Computed values

Crystal & Space group & System & Theory & Remark & Result \\
\hline
amorphous In-Ga-O with In:Ga = 3:1 & - & nearest metal to an H on metal at interstitial H (charge -1) & HSE06 ΔSCF on r²SCAN geometries & not checked against measurements; a learned potential made the glass; without the cell's charged background, about 0.2 eV higher per unit of positive charge; some sites include a lasting rearrangement of the glass; most sites probably have a lower form & core-level Ga 2p binding-energy shift (relative to its element's mean in the defect-free film, mean over 8 sites where that is Ga) -0.34 eV; core-level Ga 2p binding-energy shift (relative to its element's mean in the defect-free film, lowest of 8 sites where that is Ga) -0.64 eV; core-level Ga 2p binding-energy shift (relative to its element's mean in the defect-free film, highest of 8 sites where that is Ga) 0.06 eV; core-level Ga 2p binding-energy shift (relative to its element's mean in the defect-free film, mean over the 4 sites where it's bonded to 3 O and 1 H) -0.21 eV; core-level Ga 2p binding-energy shift (relative to its element's mean in the defect-free film, mean over the 4 sites where it's bonded to 4 O and 1 H) -0.47 eV \\
(10$\bar{1}$0)-oriented β-Si$_{3}$N$_{4}$ with 4.5 NH$_{2}$ and 4.5 NH surface species per nm² & - & band of the rock of NH2 bonded to Si (6 modes per cell) at the reacting site before the step N-H* + HfCl4 → N-HfCl3* + HCl, 1.3 nm² supercell & DFT (PBEsol) & such values missed their lab check in r2SCAN+rVV10 & harmonic wavenumber (intensity-weighted mean) 932 cm-1 \\
bilayer of BiTeCl (Te-Bi-Cl from the bottom) on BiTeCl (Cl-Bi-Te from the bottom) in AcB CbA stacking & - & stacking sequence read from the bottom up, capital letters denote anions & HSE06 on r²SCAN+rVV10 geometries & not checked against measurements & calculated band gap 1.9 eV \\
Ti$_{2}$AlC & P6$_{3}$/mmc, No. 194 & vacancy-mediated migration of Sb, Al-site substitutional–vacancy pair, vacancy also on the Al site & optB86b-vdW on r²SCAN geometries & the same calculation in r2SCAN missed its lab check & activation energy of diffusion at a fixed vacancy concentration 0.63 eV \\
layered hexagonal AlN alloyed with Zn and Ti (16.7% and 16.7% of the cation sublattice, respectively), flat layers imposed & - & Al$_{32}$Zn$_{8}$Ti$_{8}$N$_{48}$ SQS supercell, one configuration, coherent with wurtzite (0001) at -3% biaxial strain & HSE06 on r²SCAN+rVV10 geometries & this method missed its lab check & calculated band gap (counting any defect levels) 1.9 eV \\
amorphous In-Ga-Zn oxide (In:Ga:Zn = 1:3:6) & - & Zn atom (bonded to 4 O; 3.26 Å from the defect) at interstitial H (charge -1; as H on metal; nearest metals Zn at 1.7 Å, Ga at 1.9 Å, Zn at 2.1 Å, Ga at 2.4 Å and Zn at 2.9 Å) & LAK on r²SCAN geometries & such values missed their lab check; a learned potential made the glass; usually not the lowest form at this charge; the sign means little, as η is near 1 & quadrupole coupling C_Q of ⁶⁷Zn 7.3 MHz \\
amorphous In-Zn-O with In:Zn = 5:1 & - & O atom (bonded to 3 In; to 4 In without the defect; 2.02 Å from the defect) at an O vacancy holding one H (charge +1; as H on metal; the missing O was bonded to 3 In; nearest metals In at 1.9 Å, In at 2.0 Å, In at 2.1 Å, Zn at 3.5 Å and In at 3.5 Å) & r2SCAN meta-GGA & not checked against measurements; a learned potential made the glass; without the cell's charged background, about 0.2 eV higher per unit of positive charge; with the core hole its sign may differ & initial-state O 1s binding-energy shift (relative to its element's mean in the defect-free film) -0.31 eV; initial-state O 1s binding-energy shift (relative to the same atom without the defect) -0.37 eV \\
gas-phase proton-transfer reaction WO(NH$_{2}$)$_{2}$F$_{2}$ + NH$_{3}$ → WO(NH$_{2}$)$_{3}$F + HF & - & - & transition-state theory with Eckart tunneling on PW6B95-D3(BJ)//ωB97X-D3(BJ) & the same calculation in ωB97M-V missed its lab check on rates & log10 of the rate constant in cm³ molecule⁻¹ s⁻¹ (100 °C, high-pressure limit) -19.6; log10 of the rate constant in cm³ molecule⁻¹ s⁻¹ (200 °C, high-pressure limit) -18.3; log10 of the rate constant in cm³ molecule⁻¹ s⁻¹ (300 °C, high-pressure limit) -17.4; log10 of the rate constant in cm³ molecule⁻¹ s⁻¹ (400 °C, high-pressure limit) -16.8 \\
amorphous In-Zn-O with In:Zn = 1:2 & - & O atom (neighbours Zn at 1.98 Å (which has 4 O), Zn at 1.99 Å (4 O), Zn at 2.02 Å (4 O), In at 2.15 Å (5 O)), pristine structure from quench run 4, 1 eV line broadening, absolute energy scale set by the measured peak of ZnO & r²SCAN with a full core hole & such values missed their lab check; a learned potential made the glass & onset of the O K-edge absorption (where the cross-section reaches 0.25 Mb) 531.90 eV; centroid of the O K-edge absorption (over 528 to 548 eV) 538.13 eV; peak energy of the O K-edge absorption (the only peak) 535.6 eV \\
Sn-alloyed polar Pca2₁ ZrO$_{2}$ with Sn on 6.25% of cation sites & - & (001) thin film under 0% epitaxial strain, equal biaxial, one Zr$_{30}$Sn$_{2}$O$_{64}$ SQS supercell, single-domain, Cartesian 1 along the longest lattice vector of the polar cell, 3 along +P with fluorite as the zero of polarization & r²SCAN+rVV10 & not checked against measurements & elastic constant C44 87 GPa; elastic constant C55 81 GPa; elastic constant C66 123 GPa \\
reaction W((CH3)3CN)2(N(CH3)2)2(g) → W(s) + 2 CH3C(CH2)CH3(g) + 4 HCN(g) + 5 H2(g) & - & - & rev-vdW-DF2 & this method missed its lab check, putting depositions too far uphill & electronic reaction energy 9.33 eV; reaction free energy with each gas at 1 bar (200 °C) 0.96 eV; reaction free energy with each gas at 1 bar (300 °C) -0.47 eV; reaction free energy with each gas at 1 bar (400 °C) -1.91 eV \\
silanol-terminated SiO$_{2}$ (α-cristobalite, (101) face) with 4.9 single ≡Si–OH sites per nm² & - & surface O atom (bonded to H and Si, and to Ga of the adsorbate; donating an H bond to O; 0.1 Å below the adsorbate-free surface's top heavy atom) beside the adsorbed product of the step O-GaMe2* + O3 → O-GaMe(OOOMe)* (earlier: GaMe3 binds at O-H and loses Me as CH4), 0.61 nm⁻² coverage & r²SCAN+rVV10 & the product may have lower forms & bond length O-H 0.97 Å; bond length O-Si 1.67 Å; bond length O-Ga (to the adsorbate) 2.12 Å; hydrogen-bond length from H to its acceptor (donated to O) 2.25 Å \\
nitrogen dangling bond with three Ga neighbours plus an added F atom, near the interface of an Al$_{2}$SiO$_{5}$ on GaN(0001) stack & - & 1.2 Å deep in GaN, interface 2, N-face (000$\bar{1}$) GaN/Al$_{2}$SiO$_{5}$ & TASK & one site in one model; a metastable level in HSE06; a lower structure may be missing; the carrier is trapped on other atoms nearby; the same calculation in HSE06 missed its lab check & transition level above valence band of GaN (+1/0) 0.03 eV \\
the reaction Ni(iPr-amd)2* → Ni(CH3CH(CH2)NC(CH3)NCH(CH3)CH3)(iPr-amd)* + H* on Al/Ni-terminated NiAl(110) precovered with 1.8 CH3CH(CH2)CH3 per nm² & - & 1.64 nm² cell, iPr-amd: N,N'-diisopropylacetamidinate & rev-vdW-DF2 & this method missed its lab check on clean surfaces' barriers; any barrier to entering the layer is left out & energy of the transition state relative to the gas-phase reactant -0.71 eV \\
zincite (zinc monoxide) & - & Tc-for-Zn substitution, total spin moment of 3 μB in the +2 charge state and 4 μB in the +1 charge state, with a metastable structure in the +2 charge state & r2SCAN meta-GGA & such energies were too low in their lab check & vertical photoionization energy (electron release from charge +1) 1.10 eV; vertical emission energy if radiative (hole capture at charge +1) 0.16 eV \\
MeOH adsorbed on AlN(0001), with OH on three in four of the top Al atoms and H2O on the rest & - & molecular adsorption, coverage 1.00 nm⁻² & rev-vdW-DF2//r²SCAN+rVV10 & not checked against measurements; the slab has an unscreened polarization field; the surface is metastable, as it has a lower form & adsorption energy (negative if bound) -0.76 eV \\
gaseous GaCl2(AsH3) & - & name: (arsine)dichlorogallium & binary-encounter-Bethe (BEB) theory on G0W0 levels//ωB97X-D3(BJ) & not checked against measurements & electron energy at the peak of the ionization cross section 64 eV \\
NbB2 & P6/mmm & Bi on B's site & PBEsol on r²SCAN geometries & not checked against measurements & solution energy (against bulk Bi and bulk B) 12.05 eV \\
a free-standing (110) film of 12 cation layers cut from anatase (I41/amd) TiO2 & - & with 3 H2O taken up on each face per 25 Å² cell & LDA on r²SCAN+rVV10 geometries & the same calculation in r2SCAN+rVV10 missed its lab check & surface energy (mean of both faces, relative to the crystal and free H2O at 0 K) -1.3 J/m²; energy change from the bare film (per H2O taken up, negative if favorable) -1.418 eV \\
IGZO & P2/m, No. 10 & $\mathrm{W_{In}}$-$\mathrm{Vac_{In}}$ complex, Ga and Zn ordered in rows, charge +1, spin 1/2, on the In site with 6 O at a mean 2.19 Å and the In site with 6 O at a mean 2.19 Å, about C1 symmetry, nucleus: In with 6 O at 2.07 to 2.47 Å, 4.05 Å from the atom with the most spin & DD-PBE0 on HSE06 geometries & - & quadrupole coupling eQVzz/h of ¹¹⁵In -248 MHz; net spin on the atom (in its Voronoi cell) 0.000 electrons \\
SiH3N(CH3)2 adsorbed on Si-terminated IrSi(011) (axes b < a < c) precovered with 3.8 N(CH3)2 per nm² & - & 1.57 nm² cell & r²SCAN+rVV10//rev-vdW-DF2 & the same calculation in rev-vdW-DF2 missed its lab check on clean surfaces; the layer rearranges into a higher form than its reference, and a lower one may exist; it may split as it lands; a pose with a barely broken bond is lower; an adsorbed state may be short-lived & change in adsorption energy from the clean surface (positive if weaker) 0.97 eV \\
gaseous TiMeCl3 & - & name: trichloro(methyl)titanium & binary-encounter-Bethe (BEB) theory on Hartree-Fock orbitals with an ωB97M-V threshold & not checked against measurements & total electron-impact ionization cross section at 12 eV 0.0947 Å²; total electron-impact ionization cross section at 15 eV 1.27 Å² \\
amorphous In-Zn-O with In:Zn = 2:1 & - & In atom (bonded to 4 O; 3.67 Å from the defect) at an O vacancy with one H 2.5 Å away (charge -1; as H on metal; the missing O was bonded to 4 In; the metals nearest to the vacant site are In at 1.6 Å, In at 1.9 Å, In at 2.4 Å, In at 2.6 Å and Zn at 3.6 Å) & r2SCAN meta-GGA & not checked against measurements; a learned potential made the glass; it may ionize in a larger cell; metals trap two of the electrons, and in HSE06 such forms are almost never as stable as charge +1; without the cell's charged background, about 0.2 eV higher per unit of positive charge; with the core hole its sign may differ & initial-state In 1s binding-energy shift (relative to its element's mean in the defect-free film) 0.59 eV; initial-state In 1s binding-energy shift (relative to the same atom without the defect) 0.21 eV \\
cobalt monosilicide & P2$_{1}$3, No. 198 & freestanding 1.1-nm-thick (100)-oriented thin film, film of 20 atomic layers, two mixed Co/Si surfaces cut 0.87 Å above the underlying Co/Si layer, top surface covered with an ordered chlorine adlayer of 5.2 atoms nm⁻² & r2SCAN meta-GGA & magnetic here, unlike the bulk, perhaps spuriously; functionals differ widely on its moments & density of states at the Fermi level (per atom of the conductor) 0.284 states/(eV atom) \\
MgSiO$_{3}$ glass & - & reaction Mg-O + NH3 → Mg-NH2 + H-O of one molecule with one Mg-O bond, for the bond that gave the lowest TS in the search & PBE0-D3(BJ) on r²SCAN+rVV10 geometries & barely checked against measurements; a learned potential made the glass; probably about 0.2 eV too low, to judge by coupled cluster on molecules; the search is unsure in glasses with a metal; the attacked bond doesn't fully break; includes the molecule's move from another atom, where it may react more easily & activation barrier (from the molecule's lowest state beside the bond) 1.18 eV \\
gaseous Cu(acac)(thf)⁺ & - & cation of: (acetylacetonato)(tetrahydrofuran)copper & ωB97M-V//ωB97X-D3(BJ) & - & ground-state spin multiplicity 2 \\
gaseous Mo(CO)(PMe3) & - & name: carbonyl(trimethylphosphine)molybdenum & binary-encounter-Bethe (BEB) theory on G0W0 levels//ωB97X-D3(BJ) & not checked against measurements & total electron-impact ionization cross section at 50 eV 25.8 Å²; total electron-impact ionization cross section at 70 eV 26.5 Å²; total electron-impact ionization cross section at 100 eV 25.2 Å²; total electron-impact ionization cross section at 200 eV 19.5 Å²; total electron-impact ionization cross section at 500 eV 11.3 Å²; total electron-impact ionization cross section at 1000 eV 6.78 Å² \\
boron nitride & F$\bar{4}$3m, No. 216 & point defect $\mathrm{Bi_{B}}$, growth conditions chosen to minimise the dopant's formation energy, chemical potentials of 0 eV (Bi) and -1.6 eV (B) referenced to the elements & r²SCAN with HSE06 band edges & not converged with the cell's size; an unsure finite-size correction; not checked against measurements & formation energy with Fermi level at valence band top (charge +2) 10.12 eV \\
otherwise unpassivated InAs(110) surface & - & reaction PH3(g) + Cl* → PH2* + HCl(g) (exchange with a surface group; the molecule's H atom bonds to the surface group's Cl atom, and the rest of the molecule stays on the surface) at a surface In atom, H on an adjacent As, 1.57 nm² surface cell & HSE06-D3(BJ)//r²SCAN+rVV10 & not checked against measurements & adsorption energy before reaction (negative if bound) -1.05 eV; reaction energy (from the separated reactants to the separated products) 0.92 eV \\
C dangling bond (backed by three C, a C on a Si site of the top layer) with added S near the interface of SiO2 on the polar faces of 4H-SiC (model 4) & - & 1.1 Å inside 4H-SiC from interface 1, SiO$_{2}$/4H-SiC on the (0001) Si face & HISS & one site in one model; the site was built around H, so may be tight; a lower structure may be missing; its depth differs with its charge; not checked against measurements & passivation reaction energy (negative if exothermic) exchanging atoms with orthorhombic S8 (Fermi level at mid-gap of 4H-SiC) 0.73 eV; passivation reaction energy (negative if exothermic) from H2S, releasing H2 (Fermi level at mid-gap of 4H-SiC) 1.22 eV \\
HZO & Pc, No. 7 & $\mathrm{Ga_{Hf}}$-$\mathrm{Vac_{O}}$ complex, O site, 2 Hf + 1 Zr neighbours at a mean 2.11 Å, net moment 1 μB at charge 0 and 0 μB at charge -1 & HSE06 hybrid DFT & one charge is never the lowest (negative U); such values missed their lab check & relaxation energy (charge 0, from the geometry of charge -1) 1.72 eV; relaxation energy (charge -1, from the geometry of charge 0) 1.60 eV \\
2H-tungsten diselenide & - & $\mathrm{P_{Se}}$-$\mathrm{Vac_{W}}$ complex, 2H polytype, at the measured lattice, charge -2, C1 but nearly Cs symmetry, local vibrational mode: the 2nd highest of 2 & r2SCAN meta-GGA & the ground state's spin is unsure; may depend on the cell's size and k-points; may lie within the host's longitudinal optical band & share of the mode's kinetic energy (on the defect's P) 0.76; share of the mode's kinetic energy (on a W 2.43 Å from the defect's P) 0.10; share of the mode's kinetic energy (on a W 2.44 Å from the defect's P) 0.09; share of the mode's kinetic energy (on a Se 2.31 Å from the defect's P) 0.04; angle of the motion from the c axis (for the defect's P) 88 degrees \\